Calculated properties

With r²SCAN on HSE06 geometries, we obtain for B on Al's site next to B on Al's site in wurtzite AlN (P63mc) (charge +1, spin 1/2, about C1 symmetry, nucleus: N with 4 Al at 1.87 to 1.90 Å, 2.92 Å from the atom with the most spin) (remark: in a test radical the isotropic part was over 25% off the all-electron value) an isotropic ¹⁴N hfcc of 2.59 MHz and a ¹⁴N dipolar HFCC A_dip (A∥ = A_iso + 2A_dip) of 1.75 MHz. Calculations on cadmium at the gallium position adjacent to magnesium at the gallium position in wurtzite GaN (P63mc, No. 186) (charge -1, spin 1/2, about Cs symmetry, nucleus: N with 2 Ga at 1.91 Å, 1 Mg at 2.05 Å and 1 Cd at 2.25 Å, with the most spin) with PBEsol on HSE06 geometries yield an isotropic ¹⁴N hfcc of 10.5 MHz, a ¹⁴N dipolar HFCC A_dip (A∥ = A_iso + 2A_dip) of 18.4 MHz, a ¹⁴N nuclear quadrupole coupling constant of 2.72 MHz and a Voronoi spin population of the atom of 0.395 electrons. With r²SCAN on HSE06 geometries, we obtain for C on N's site next to a vacancy of B in h-BN (P63/mmc) (at the measured lattice, charge -1, spin 1/2, about C1 symmetry, nucleus: N with 3 B at 1.44 to 1.47 Å, 2.79 Å from the atom with the most spin) (remark: a lower, rearranged state exists; in a test radical the isotropic part was over 25% off the all-electron value) an isotropic ¹⁴N hfcc of 1.62 MHz and a ¹⁴N dipolar HFCC A_dip (A∥ = A_iso + 2A_dip) of 1.67 MHz. Calculations on palladium at the silicon position in beta-Si3N4 (P63/m, No. 176) (charge -2, spin 1, about Cs symmetry, nucleus: N with 2 Si at 1.66 Å and 1 Pd at 2.05 Å, 2.05 Å from the atom with the most spin) with DD-PBE0 on HSE06 geometries yield an isotropic ¹⁴N hfcc of 22.1 MHz, a ¹⁴N dipolar HFCC A_dip (A∥ = A_iso + 2A_dip) of 3.07 MHz, a ¹⁴N nuclear quadrupole coupling constant of -2.01 MHz and a Voronoi spin population of the atom of 0.164 electrons.